With r²SCAN, we obtain for Y4RuRh2 in I4/mmm a D(EF) of 0.53 per eV per atom.

With r²SCAN, we obtain for SrCa6La in C2/m a stiffness coefficient c46 of -0.5 GPa.

With r²SCAN+rVV10, we obtain for AgCd5Cl12 in C2/m a net magnetic moment μ of 0.00 μB per atom.

Calculations on Li2NpGeSe4 in P2/m with r²SCAN yield an electron effective mass along [010] of 3.1 m0, a me* along [10−1] of 15 m0 and a me* along [101] of 43 m0.

Calculations on Ti2CrSi2 in P4/mbm with r²SCAN yield a volume of 14.3 Å^3/atom.

With r²SCAN+rVV10, we obtain for Rb2ZnSbH in P21/m a hole mass along the b-axis of 0.41 m0, a c-axis hole mass mh,c of 3.7 m0 and a mh* (⊥ bc plane) of 26 m0.

Calculations on Na4TlF5 in C2/m with r²SCAN yield a mean atoms-in-molecules (AIM) basin volume for Na of 8.2 Å3, a mean atoms-in-molecules (AIM) basin volume for Tl of 26.0 Å3 and a mean atoms-in-molecules (AIM) basin volume for F of 16.6 Å3.

Calculations on Hf2MnSi2 in C2/m with r²SCAN yield an electric field gradient Vzz at Mn of -2.36 ×10²¹ V/m², a quadrupole asymmetry parameter for manganese of 0.31, a modulus of the manganese nuclear quadrupole coupling e²Qq/h of 18.8 MHz and a highest-frequency Mn NQR line of 5.54 MHz.

With r²SCAN, we obtain for LaNbPt2Sn2 in Pmn21 a c-axis hole mass mh,c of 0.45 m0, an a-axis hole effective mass of 0.85 m0 and a hole mass along the b-axis of 2.0 m0.

Calculations on Fe2Pt3Zn in P4/mmm with r²SCAN yield an average interband ε₂ between 800 and 2500 nm of 21.

Calculations on Mg2Cu6As5 in I4/mmm with r²SCAN yield a real part of the relative permittivity at 633 nm of -6.8 and an ε2 at 633 nm of 8.8.

Calculations on Ni2IrPt in R-3m with r²SCAN yield a net magnetic moment μ of 0.00 μB per atom.

With r²SCAN, we obtain for maghrebite (MgAl2(AsO4)2(OH)2·8H2O) an effective mass of holes at 12° to the a-axis of 3.5 m0, a hole mass mh at 9° off the b-axis of 7.8 m0 and an effective hole mass along a direction tilted 4° from the normal to the a–b plane of 27 m0.

With r²SCAN, we obtain for HfVB3 in Cmcm an average interband ε₂ between 800 and 2500 nm of 38.

With HSE06, we obtain for Co2PtSi2 in P4/mbm a maximum absolute local magnetic moment on Co (atomic-sphere integration) of 0.91 Bohr magnetons and a maximum absolute local magnetic moment on Pt (atomic-sphere integration) of 0.12 Bohr magnetons.

Calculations on K2AgH3 in Cmce with r²SCAN yield an E(VB) − E(VB−1) of 0.00 eV.